orthorhombic ordered Hf₀.₅Ti₀.₅NbN₂ in #25 by PW91 (remark: doubtful: it includes the strain energy of another functional's geometry) → E_f -1.4 eV atom⁻¹
trigonal Ga₅AlAs₅Bi in #156 by MACE-MPA-0 (machine-learned potential) → E_f -0.3 eV atom⁻¹
orthorhombic ordered VSi₀.₅Ge₀.₅ in #47 by PET-OMat-S (machine-learned potential) → E_f -0.2 eV atom⁻¹
monoclinic Ga₄ISe₂S in #8 by PW91 (remark: doubtful: it includes the strain energy of another functional's geometry) → E_f -0.4 eV atom⁻¹
tetragonal ordered SrHf₀.₅Ti₀.₅O₃ in #87 by PBEsol → E_f -3.3 eV atom⁻¹
Ge3Hf3N8 in C2 by PBE (remark: doubtful: it includes the strain energy of another functional's geometry) → E_f -0.7 eV atom⁻¹
tetragonal Ag₂TlCrF₆ in #128 by PBE+U → E_f -2.1 eV atom⁻¹
hexagonal ordered W₀.₅Mo₀.₅Ni₃ in #187 by PBE → E_f 0.0 eV atom⁻¹
matlockite-type CaFI by PBEsol → E_f -2.9 eV atom⁻¹
orthorhombic NbAlB₄ in #47 by MACE-MPA-0 (machine-learned potential) → E_f -0.4 eV atom⁻¹
monoclinic GeCO₄ in #3 by SevenNet-0 (machine-learned potential) → E_f -1.3 eV atom⁻¹
orthorhombic CdSnHg₂Se₄ in #47 by r2SCAN → E_f -0.3 eV atom⁻¹
WC-type MoN in P-6m2 by PBE → E_f -0.3 eV atom⁻¹; vs measured: MoN (phase not stated): formation enthalpy = -17 kcal/mol
tetragonal IrNiGeSi in #99 by SevenNet-0 (machine-learned potential) → E_f -0.4 eV atom⁻¹
rhombohedral Zn₃GeO₄ in #160 by rev-vdW-DF2 → E_f -1.4 eV atom⁻¹
rhombohedral Nb₅Mo₃ in #155 by PET-OMat-S (machine-learned potential) → E_f 0.1 eV atom⁻¹
Li2TiMoO6 in R3 by r2SCAN (remark: doubtful: it includes the strain energy of another functional's geometry) → E_f -2.6 eV atom⁻¹
Sc5AlN6 in P-6m2 by PBE (remark: doubtful: it includes the strain energy of another functional's geometry) → E_f -1.7 eV atom⁻¹
trigonal LuYO₃ in #156 by LDA → E_f -4.0 eV atom⁻¹
cubic YCrO₃ (yttrium chromite) in #221 by PBEsol (remark: not the ground state) → E_f -2.6 eV atom⁻¹
cubic LiIrZn₂ in #225 by PBE → E_f -0.3 eV atom⁻¹
MgZn2-type ZrRe₂ by PBE → E_f -0.4 eV atom⁻¹
monoclinic HfMoS₅ in #6 by PBEsol (remark: doubtful: it includes the strain energy of another functional's geometry) → E_f -0.6 eV atom⁻¹
AlYLu2O6 in R32 by PBE (remark: doubtful: it includes the strain energy of another functional's geometry) → E_f -3.1 eV atom⁻¹